{"formula": "monoclinic ZrHf2Se3S3", "sg": "Cm", "xc": "DFT (PBEsol)", "remark": "doubtful: it includes the strain energy of another functional's geometry", "energy of mixing from ZrHf2Se6 and ZrHf2S6 in the P-31m structure [meV/atom]": 0.472}